First-principles data

Within RPBE//rev-vdW-DF2, Al(N(CH₃)₂)Br₂* → Al(N(CH₃)₂)Br* + Br* on the Al/Sc-terminated Al₃Sc(111) surface (remark: this method puts whole depositions too far uphill) is found to have a reaction energy with each species adsorbed separately of -0.26 eV.
Within a collision-limit estimate on CCSD(T)//PBE0-D3(BJ), the gas-phase reaction Fe(CO)4(PMe3) → Fe(CO)3(PMe3) + CO (remark: not checked against measurements; a ground state's spin is unsure; the program warned about an electronic state) is found to have a log10 of the upper limit to the high-pressure-limit rate constant (s⁻¹) at 200 °C of -1.4, a log10 of the upper limit to the high-pressure-limit rate constant (s⁻¹) at 300 °C of 2.4 and a log10 of the upper limit to the high-pressure-limit rate constant (s⁻¹) at 400 °C of 5.0.
Within HSE06+rVV10 on r2SCAN+rVV10 geometries, single K atom on freestanding 1H-MoS₂ monolayer with an S divacancy formed by removing the top and bottom S atoms of one column (remark: the same calculation in r2SCAN+rVV10 missed its lab check) is found to have a binding energy at the most stable site, relative to the free atom (positive = bound) of 3.03 eV, an energy of the transition state for crossing the sheet, with the free atom as zero of 4.21 eV, an energy of the lowest-energy site referenced to the adatom on the pristine sheet of -1.11 eV and an energy change from an adatom on the pristine sheet to the transition state for crossing the sheet of 6.12 eV.
layered h-GaN (constrained flat) with 16.7% Sc on the cation sublattice and the dopants restricted to every other c-plane (fully relaxed Ga₄₀Sc₈N₄₈ supercell) was studied in r²SCAN (remark: not checked against measurements), where its E − Ewz equals 354.5 meV per formula unit.
Within HSE06 on r2SCAN geometries, a Ga atom (bonded to 4 O at 1.85 to 1.88 Å) in amorphous In-Ga-Zn oxide (In:Ga:Zn = 2:1:1) (defect-free, quenched sample 2) (remark: such values missed their lab check; a learned potential made the glass) is found to have a quadrupole interaction constant C_Q of the ⁷¹Ga nucleus of 5.9 MHz.
single Zr atom on free-standing graphene with a C monovacancy whose 3 edge atoms are substituted by N (adsorption minimum, periodically repeated 71-atom sheet) was studied in r2SCAN+rVV10, where its work function of the atom-bearing side equals 3.42 eV.
A Hf atom (bonded to 4 F, and to Ru of the surface) of intact adsorbed HfF4 on adsorbate-free Ru(0001) (coverage = 0.99/nm2) was studied in RPBE ΔSCF on r2SCAN+rVV10 geometries (remark: not checked against measurements; less sure for a transition metal in a compound), where its shift in Hf 4f7/2 core ionisation energy (binding energy plus adsorbate-free surface work function) relative to hafnium attached to 4 F in HfF₄ gas equals -4.27 eV.
An O atom (bonded to 1 In, 1 Ga and 2 Zn at 1.87 to 2.23 Å) in low-density amorphous InGaZnO₄ (4.75 g/cm³) (pristine structure from quench run 1) was studied in r²SCAN (remark: such values missed their lab check; a learned potential made the glass), where its ¹⁷O quadrupole coupling constant (C_Q) equals 3.28 MHz and its asymmetry parameter η of the electric field gradient tensor equals 0.44.
Within PBE0-D3(BJ)//ωB97X-D3(BJ), the gas-phase DEA pathway from AlH₂(OH₂) to H plus an AlH(OH₂)⁻ ion consisting of weakly bound subunits (remark: not checked against measurements) is found to have a thermochemical reaction threshold ΔE(0 K) of 1.95 eV.
Within r²SCAN, Zn on Nb's site in ferroelectric LiNbO3 [R3c] is found to have a Zn–O nearest-neighbour bond length for charge -3 of 2.01 Å and a Zn off-site displacement, q = -3 of 0.02 Å.
Within ωB97M-V/SMD//B3LYP-D4, the aqueous oxidation of the Ge-H bond of Ge(SiH3)(OH)2-H (a cluster model of SiGe) by H2O2 (3 further explicit waters, etchant at 1 mol/L, one-step oxidation) (remark: this method missed its lab check; probably too high, as this functional overestimates saddles with a long O-O bond) is found to have an electronic energy of the transition state relative to the separated reactants (Ge-O forms, H-O forms, Ge-H breaks, O-O breaks and 4 H transfers) of 112.6 kJ/mol.
The point defect Tl_Si in diamond cubic Si [Fd3̄m, #227] (charge 0, spin 1/2, about C3v symmetry, nucleus: Si with 4 Si at 2.33 to 2.36 Å, 2.33 Å from the atom with the most spin, mean of 3 alike) was studied in PBEsol on HSE06 geometries (remark: probably depends on the cell's size; the isotropic part lacks core polarization), where its Fermi-contact hyperfine coupling a for silicon-29 equals 1.52 MHz and its axial spin-dipolar term b of the ²⁹Si A-tensor (A∥ = a_iso + 2b) equals -2.08 MHz.
gaseous W(C6H6)2 (name: bis(benzene)tungsten) was studied in ωB97M-V//ωB97X-D3(BJ), where its ΔE for cation relaxation from the neutral equilibrium structure equals 0.00 eV.
Within DD-PBE0, nitrogen incorporated in place of oxygen in an amorphous oxide of In, Ga and Zn in the atomic ratio 4:2:3 (host O site with Ga/Zn/Zn/In neighbours originally at 1.82/1.97/2.02/2.26 Å) (remark: a learned potential made the glass; not checked against measurements, and a related check on crystals missed; one site in one model) is found to have a trap depth Ec − Et (+/−) of 1.28 eV and a trap level Et − Ev (+/−) of 1.72 eV.
amorphous indium gallium zinc oxide (In:Ga:Zn = 3:2:1 in atomic ratio) with interstitial hydrogen (structure 3, 174 atoms per cell, EF = EC, μ = ½E(H₂)) was studied in r²SCAN (remark: a learned potential made the glass; not checked against measurements; includes a lasting rearrangement of the glass), where its formation energy of the charge -1 defect at its most stable site as an OH group with two electrons trapped alongside equals 0.71 eV.
The point defect C_Si in β-Si₃N₄ [P6₃/m, #176] was studied in DD-RSH-CAM, where its minimum stable charge state equals -2 e.
gaseous Ir(C5Me5) (name: (pentamethylcyclopentadienyl)iridium) was studied in ωB97M-V//ωB97X-D3(BJ) (remark: a ground state's spin is unsure), where its ΔE for cation relaxation from the neutral equilibrium structure equals -0.23 eV and its energy change of the anion on relaxation from the neutral geometry equals -0.15 eV.
a polar o-phase (Pca21) HfO₂ (011) film with 8 layers of metal ions and vacuum on both sides (polar c axis, 1 O replaced with F (2 F per O) on each face of a 37 Å² surface cell) was studied in r2SCAN+rVV10 (remark: not checked against measurements; it may have no barrier to the lower form; only metastable), where its interlayer spacing between cation layers 7 and 8 (numbered from the positively polarized surface) equals 1.399 Å.
Within ωB97M-V//r2SCAN+rVV10, TiCl₄ adsorbed at the bare (110) facet of GaP (coverage 0.80 × 10¹⁴ cm⁻², molecular state) (remark: the same calculation in r2SCAN+rVV10 missed its lab check) is found to have an adsorption energy (negative if bound) of -1.11 eV.
gaseous GeCl (name: chlorogermylidyne radical) was studied in binary-encounter-Bethe (BEB) theory on Hartree-Fock orbitals with an ωB97M-V threshold (remark: not checked against measurements), where its total EI cross section (50 eV) equals 7.24 Å², its total EI cross section (70 eV) equals 7.18 Å², its total EI cross section (100 eV) equals 6.61 Å², its total EI cross section (200 eV) equals 4.85 Å², its total EI cross section (500 eV) equals 2.67 Å² and its total EI cross section (1000 eV) equals 1.58 Å².
Within ωB97X-D3(BJ), gaseous CBr2⁺ (doublet, cation of: dibromomethylene) is found to have an E_ZPE of 0.117 eV.
Ge–Si bond cleavage in Ge(SiH₃)(OH)₂-SiH₃ (a cluster model of SiGe) by HCl in aqueous solution (3 additional explicit water molecules, 1 M preassociated etchant, direct pathway without adduct formation) was studied in LC-ωPBE-D3(BJ)/SMD//B3LYP-D4 (remark: this method missed its lab check; in ωB97M-V/SMD it lies below a neighboring minimum, so is no barrier from that side), where its G_rel of the 2nd TS (2 H transfers, T = 25 °C, zero at isolated reactants) equals 140.1 kJ/mol.
A Si atom (bonded to 2 O at 1.62 to 1.76 Å with an angle of 102°; 3.4 Å from the defect's centre; 2.4 Å into the amorphous SiO2 from the interface) at interstitial Hf (charge 0; 1.1 Å into the amorphous SiO2 from the interface) in a stack of monoclinic HfO₂(001)/amorphous SiO₂ stack was studied in PBEsol ΔSCF on HSE06 geometries (remark: atoms' shifts narrowly missed their lab check; one small model of the interface; includes a wider rearrangement of the stack; atoms move off their sites; a final state kept from drawing electrons into an empty level; the frozen core made Si's shifts 12% too large in test molecules), where its defect-induced shift in the Si 2p binding energy of the same atom equals -1.15 eV, its Si 2p core-level shift in the initial-state approximation, with respect to the same atom in the absence of the defect equals -1.22 eV and its contribution of final-state screening to the silicon 2p XPS shift compared with the same atom without the defect equals 0.07 eV.
Na₃B₂₀ [Cmmm, #65] (DFT-r2SCAN optimised structure, c0 < a0 < b0) was studied in PBEsol + Boltzmann transport with a constant mean free path (remark: the same calculation in r2SCAN missed its lab check; so anisotropic that a polycrystal's value can lie far from the mean), where its 1/(e·abs(mean RH)) at 295 K equals 0.432 ×10²² cm⁻³ and its μ_Hall/ℓ (T = 295 K, MFP ℓ in nm) equals 3.92 cm²/Vs.
CH₃C(O)CC(CH)O adsorbed on the Mo(110) surface was studied in rev-vdW-DF2 (remark: this method missed its lab check), where its formation energy E_f with respect to gaseous CH₄, H₂O and H₂ equals 3.40 eV.
The band of the wag of NH2 bonded to Hf (mixed with the Hf-N stretch of NH2 bonded to Hf; one mode per cell) at the reacting site after the step O-HfCl3* + NH3 → O-HfCl2(NH2)* + HCl (earlier: HfCl4 binds at O-H and loses Cl as HCl) on α-cristobalite SiO₂(101) surface with 4.9 single silanol groups per nm² (A_cell = 1.6 nm²) was studied in rev-vdW-DF2 (remark: not checked against measurements; the product may have lower forms; less sure, as it couples to atoms that were held), where its out-of-plane IR intensity per cell equals 23 km/mol.
Within RPBE//rev-vdW-DF2, the reaction Ir(MeCp)* + O* → Ir* + cyclo[C(CH3)(O)CHCHCHCH]* on Ir(111) (remark: this method puts whole depositions too far uphill) is found to have a reaction energy with each species adsorbed separately of 1.72 eV.
Within RPBE at r2SCAN's lattice, Hᵢ-V_O in ordered Hf₀.₅Zr₀.₅O₂ [Pc, #7] (polar orthorhombic phase, Hf and Zr in alternate (001) planes, charge +1, at a 3-fold site of O, C1 symmetry, local vibrational mode: the 2nd highest of 3) (remark: the H fills the vacancy; the structure may be metastable in r2SCAN) is found to have a harm. freq. of 966 cm⁻¹.
Within r²SCAN, InP₃ [R3̄m, #166] (crystal structure from r2SCAN) is found to have a resistivity–mean free path product for transport along a, constant-λ approximation of 91.3 ×10⁻¹⁶ Ω m², a resistivity–mean free path product for transport along c, constant-λ approximation of 88.7 ×10⁻¹⁶ Ω m² and a ρ·λ (constant-MFP model, with ρ taken as 3/Tr σ) of 90.4 ×10⁻¹⁶ Ω m².
a free pair of neutral hydrogen and calcium atoms (lowest-energy spin-unrestricted solution found) was studied in scalar-relativistic LDA (remark: unlike r2SCAN's), where its net number of unpaired electrons at 0.125 Å equals 1.
Within rev-vdW-DF2, one Ru atom replacing one Si atom 2.5 Å under the Si-terminated (112) face of MoSi₂ in its tetragonal form is found to have a h_Ru above the clean-surface top atomic plane of -2.19 Å, a Ru off-centering distance of 0.31 Å, a Ru–Si nearest-neighbour distance of 2.48 Å, a Ru–Mo nearest-neighbour distance of 2.49 Å, a partial charge on Ru from Bader analysis of -0.53 e and a largest atomic displacement in the host lattice of 0.36 Å.
Within ωB97M(2)//PBE0-D3(BJ), the gas-phase reaction Al(CH3CH(CH3)O)(C2H5)2 → Al(C2H5)2 + CH3CH(CH3)O (remark: not checked against measurements) is found to have a heat of reaction, ΔH, at 298 K of 495.9 kJ/mol.